DFT results

1. Rb2LiCrI6 in P-3m1: MACE-MPA-0 (machine-learned potential) elastic tensor component C11 16.69 GPa, elastic tensor component C12 6.09 GPa, elastic tensor component C13 0.69 GPa, elastic tensor component C33 14.28 GPa, elastic tensor component C44 0.21 GPa
2. NaBaCdSb in P4/nmm: DFT (r2SCAN) elastic tensor component C11 30.23 GPa, elastic tensor component C12 15.94 GPa, elastic tensor component C13 17.86 GPa, elastic tensor component C33 31.12 GPa, elastic tensor component C44 1.22 GPa
3. rhombohedral NiAu6 in R-3m: EAM (force field) elastic tensor component C11 194.5 GPa, elastic tensor component C12 134.0 GPa, elastic tensor component C13 114.3 GPa, elastic tensor component C33 215.6 GPa, elastic tensor component C44 9.76 GPa
4. rhombohedral CaZnSeTe in R3m: AM05 (remark: doubtful: the cell is unstable against strain in DFT) elastic tensor component C11 42.39 GPa, elastic tensor component C12 25.13 GPa, elastic tensor component C13 26.56 GPa, elastic tensor component C33 85.30 GPa, elastic tensor component C44 -9.23 GPa
5. tetragonal Al3PtAu2 in P4/mmm: MACE-MPA-0 (machine-learned potential) (remark: doubtful: it relaxed to a cell whose proportions differ from the given one's by over 8%) elastic tensor component C11 103.9 GPa, elastic tensor component C12 138.1 GPa, elastic tensor component C13 123.7 GPa, elastic tensor component C33 154.9 GPa, elastic tensor component C44 23.40 GPa
6. tetragonal Rb3AlF6 in I4/m: DFT (PBEsol) (remark: doubtful: the cell is unstable against strain in DFT) elastic tensor component C11 54.07 GPa, elastic tensor component C12 30.99 GPa, elastic tensor component C13 24.81 GPa, elastic tensor component C33 82.42 GPa, elastic tensor component C44 -34.05 GPa
7. rhombohedral Cs2Na2HgSb2 in R-3m: DFT (PBEsol) elastic tensor component C11 19.07 GPa, elastic tensor component C12 6.47 GPa, elastic tensor component C13 7.94 GPa, elastic tensor component C33 29.66 GPa, elastic tensor component C44 -2.10 GPa
8. trigonal LaLuO3 in P3m1: MACE-MPA-0 (machine-learned potential) elastic tensor component C11 169.3 GPa, elastic tensor component C12 150.2 GPa, elastic tensor component C13 74.81 GPa, elastic tensor component C33 147.2 GPa, elastic tensor component C44 49.57 GPa
9. tetragonal SrGa4Ge3 in P4/mmm: MACE-MPA-0 (machine-learned potential) (remark: doubtful: it relaxed to a cell whose proportions differ from the given one's by over 8%) elastic tensor component C11 42.44 GPa, elastic tensor component C12 24.80 GPa, elastic tensor component C13 38.48 GPa, elastic tensor component C33 69.49 GPa, elastic tensor component C44 -35.85 GPa
10. tetragonal Pb2TaO4 in I4/mmm: DFT (PBEsol) (remark: doubtful: the cell is unstable against strain in DFT) elastic tensor component C11 289.8 GPa, elastic tensor component C12 84.53 GPa, elastic tensor component C13 89.51 GPa, elastic tensor component C33 189.4 GPa, elastic tensor component C44 -91.84 GPa
11. cubic CoPtPdCu in F-43m: EAM (force field) elastic tensor component C11 169.1 GPa, elastic tensor component C12 181.8 GPa, elastic tensor component C44 87.53 GPa
12. rhombohedral La4RhAg2In in R-3m: PET-OMAD-S (machine-learned potential) elastic tensor component C11 62.00 GPa, elastic tensor component C12 70.81 GPa, elastic tensor component C13 42.47 GPa, elastic tensor component C33 116.0 GPa, elastic tensor component C44 11.79 GPa
13. tetragonal Ti4MoGa in P4/mcc: MACE-MPA-0 (machine-learned potential) elastic tensor component C11 97.16 GPa, elastic tensor component C12 120.8 GPa, elastic tensor component C13 88.72 GPa, elastic tensor component C33 140.3 GPa, elastic tensor component C44 15.02 GPa
14. tetragonal MoAl2 in I4/mmm: hybrid DFT (HSE06) (remark: doubtful: the cell is unstable against strain in DFT) elastic tensor component C11 86.43 GPa, elastic tensor component C12 262.2 GPa, elastic tensor component C13 101.6 GPa, elastic tensor component C33 227.0 GPa, elastic tensor component C44 86.56 GPa
15. trigonal RePtS3Se in P3m1: r2SCAN+rVV10 (remark: doubtful: the cell is unstable against strain in DFT) elastic tensor component C11 86.34 GPa, elastic tensor component C12 98.17 GPa, elastic tensor component C13 23.64 GPa, elastic tensor component C33 32.73 GPa, elastic tensor component C44 21.40 GPa
16. rhombohedral Li3MoO3H3 in R3: MACE-MPA-0 (machine-learned potential) (remark: doubtful: it relaxed to a cell whose proportions differ from the given one's by over 8%) elastic tensor component C11 113.4 GPa, elastic tensor component C12 49.73 GPa, elastic tensor component C13 12.97 GPa, elastic tensor component C33 29.95 GPa, elastic tensor component C44 -6.78 GPa
17. Cu5Zn4Ga in P4/mmm: PET-OMAD-S (machine-learned potential) elastic tensor component C11 115.4 GPa, elastic tensor component C12 124.7 GPa, elastic tensor component C13 115.1 GPa, elastic tensor component C33 134.2 GPa, elastic tensor component C44 77.38 GPa
18. TiPd2NiGe2 in P-4m2: PET-OMat-S (machine-learned potential) elastic tensor component C11 121.1 GPa, elastic tensor component C12 138.4 GPa, elastic tensor component C13 128.8 GPa, elastic tensor component C33 213.2 GPa, elastic tensor component C44 -70.39 GPa
19. Y2Ni4In3 in P-3m1: SevenNet-l3i5 (machine-learned potential) elastic tensor component C11 131.6 GPa, elastic tensor component C12 85.52 GPa, elastic tensor component C13 70.09 GPa, elastic tensor component C33 125.7 GPa, elastic tensor component C44 1.70 GPa
20. KIF in I4/mmm: PET-MAD-S 1.6 (machine-learned potential) elastic tensor component C11 38.66 GPa, elastic tensor component C12 6.20 GPa, elastic tensor component C13 13.44 GPa, elastic tensor component C33 73.48 GPa, elastic tensor component C44 -1.39 GPa
21. tetragonal TiVSi in P4/nmm: DFT (PBEsol) (remark: doubtful: the cell is unstable against strain in DFT) elastic tensor component C11 188.3 GPa, elastic tensor component C12 215.2 GPa, elastic tensor component C13 91.77 GPa, elastic tensor component C33 368.6 GPa, elastic tensor component C44 98.14 GPa
22. rhombohedral Ti2CoRuSi2 in R3m: DFT (r2SCAN) (remark: doubtful: the cell is unstable against strain in DFT) elastic tensor component C11 258.9 GPa, elastic tensor component C12 116.1 GPa, elastic tensor component C13 123.5 GPa, elastic tensor component C33 181.3 GPa, elastic tensor component C44 -2643 GPa
23. tetragonal ScN in P42/mnm: DFT (r2SCAN) (remark: doubtful: the cell is unstable against strain in DFT) elastic tensor component C11 110.0 GPa, elastic tensor component C12 129.2 GPa, elastic tensor component C13 140.7 GPa, elastic tensor component C33 245.7 GPa, elastic tensor component C44 62.94 GPa
24. tetragonal ordered Sn0.5Ge0.5P in I-42d: PET-MAD-S 1.6 (machine-learned potential) elastic tensor component C11 90.86 GPa, elastic tensor component C12 51.47 GPa, elastic tensor component C13 24.12 GPa, elastic tensor component C33 46.71 GPa, elastic tensor component C44 18.41 GPa
25. tetragonal LaAsSb in P4/nmm: SevenNet-0 (machine-learned potential) elastic tensor component C11 62.56 GPa, elastic tensor component C12 136.3 GPa, elastic tensor component C13 33.69 GPa, elastic tensor component C33 73.60 GPa, elastic tensor component C44 -27.98 GPa
26. tetragonal Zr2CoPtCu2Ga2 in P-4m2: DFT (PBEsol) (remark: doubtful: the cell is unstable against strain in DFT) elastic tensor component C11 183.0 GPa, elastic tensor component C12 154.3 GPa, elastic tensor component C13 158.8 GPa, elastic tensor component C33 182.0 GPa, elastic tensor component C44 -15.47 GPa
27. rhombohedral CaAsO3 in R-3: SevenNet-l3i5+D3(BJ) (machine-learned potential) elastic tensor component C11 248.4 GPa, elastic tensor component C12 137.1 GPa, elastic tensor component C13 87.13 GPa, elastic tensor component C33 217.0 GPa, elastic tensor component C44 -12.95 GPa
28. tetragonal Ag5FBr4 in I4/mmm: GFN1-xTB (tight binding) elastic tensor component C11 66.75 GPa, elastic tensor component C12 45.94 GPa, elastic tensor component C13 38.01 GPa, elastic tensor component C33 74.56 GPa, elastic tensor component C44 -8.89 GPa
29. cubic TiCu3 in Pm-3m, on the lattice of TiPd3: hybrid DFT (HSE06) (remark: doubtful) elastic tensor component C11 44.89 GPa, elastic tensor component C12 88.42 GPa, elastic tensor component C44 -50.12 GPa
30. cubic Au2Pb in Fm-3m: DFT (PBEsol) (remark: doubtful: the cell is unstable against strain in DFT) elastic tensor component C11 55.55 GPa, elastic tensor component C12 78.82 GPa, elastic tensor component C44 -20.84 GPa
31. cubic YBi in Pm-3m: PET-OMat-S (machine-learned potential) (remark: doubtful: the cell is unstable against strain in DFT) elastic tensor component C11 19.71 GPa, elastic tensor component C12 70.43 GPa, elastic tensor component C44 -32.73 GPa
32. cubic Y2Pt6B in Fm-3m: DFT (PBEsol) (remark: doubtful: the cell is unstable against strain in DFT) elastic tensor component C11 230.5 GPa, elastic tensor component C12 183.1 GPa, elastic tensor component C44 -66.04 GPa